First-principles data

formula	method	remark	formation energy when neutral (from bcc Nb, F2 gas, bcc W and solid Se) [eV]
adjacent substitutional niobium (on the tungsten site) and fluorine (on the selenium site) in free-standing monolayer 2H-WSe₂	rev-vdW-DF2	not checked against measurements	-2.76